crystal & space group & system & functional & remark & result \\
\hline
AgAlO2 & P63/mmc & +4.5% biaxial strain in the (0001) plane, other dimensions held & SevenNet-l3i5+D3(BJ) (machine-learned potential) & - & strain energy E$_{s}$ 47.97 meV/atom; average of the two in-plane principal stresses (tension taken as positive) 13.81 GPa \\
Li$_{8}$GeO$_{6}$ & R-3 & +1.6% biaxial strain in the (0001) plane & rigid-ion Morse (force field) & - & strain energy E$_{s}$ 3.153 meV/atom; average of the two in-plane principal stresses (tension taken as positive) 3.733 GPa \\
AgZn$_{2}$GaO$_{4}$ & P2/m & -1.2% uniaxial strain along [001] & PET-OMat-S (machine-learned potential) & - & strain energy E$_{s}$ 0.665 meV/atom; uniaxial stress σ (positive in tension) -1.480 GPa \\
ZnSe & R3m & +0.5% biaxial strain in the (0001) plane & MACE-MPA-0 (machine-learned potential) & - & strain energy E$_{s}$ 0.445 meV/atom; average of the two in-plane principal stresses (tension taken as positive) 0.595 GPa \\
Co$_{3}$RhAl$_{4}$ & Im-3m & -2.25% biaxial strain in the (110) plane & PET-OMAD-S (machine-learned potential) & - & strain energy E$_{s}$ 15.47 meV/atom; average of the two in-plane principal stresses (tension taken as positive) -9.873 GPa \\
half-Heusler NbCoSb & F-43m & +2.4% biaxial strain in the (001) plane, other dimensions held & PET-OMAD-S (machine-learned potential) & - & strain energy E$_{s}$ 20.55 meV/atom; average of the two in-plane principal stresses (tension taken as positive) 7.568 GPa \\
LuGaO$_{3}$ & P6$_{3}$/mmc & +1% biaxial strain in the (0001) plane, other dimensions held & PBE & - & strain energy E$_{s}$ 2.599 meV/atom; average of the two in-plane principal stresses (tension taken as positive) 3.630 GPa \\
Al$_{5}$C$_{3}$N & P6$_{3}$/mmc & +1% uniaxial strain along [0001] & PET-MAD-S 1.6 (machine-learned potential) & - & strain energy E$_{s}$ 0.988 meV/atom; uniaxial stress σ (positive in tension) 2.873 GPa \\
In2PAs & P3m1 & +2% biaxial strain in the (0001) plane & GFN1-xTB (tight binding) & - & strain energy E$_{s}$ 6.545 meV/atom; average of the two in-plane principal stresses (tension taken as positive) 1.894 GPa \\
Cd$_{4}$S$_{2}$SeTe & Cm & -3% biaxial strain in the (001) plane, other dimensions held & r2SCAN & doubtful & strain energy E$_{s}$ 20.97 meV/atom \\
Y$_{2}$RhZn & P4/mmm & -3% biaxial strain in the (001) plane & MACE-MPA-0 (machine-learned potential) & - & strain energy E$_{s}$ 13.93 meV/atom; average of the two in-plane principal stresses (tension taken as positive) -3.216 GPa \\
D022 TaAl3 & I4/mmm & -1% uniaxial strain along [110] & PET-OMat-S (machine-learned potential) & - & strain energy E$_{s}$ 1.387 meV/atom; uniaxial stress σ (positive in tension) -2.770 GPa \\